First-principles data

The (100) surface of TaNb8 (space group I4/mmm) (14.7 Å film) was studied in PBEsol, where its E_surf equals 2.60 J m⁻². The (100) surface of Fe3Pt2Ni (space group C2/m) (12.8 Å film) was studied in GAM, where its magnetic moment equals 1.75 μ_B/atom.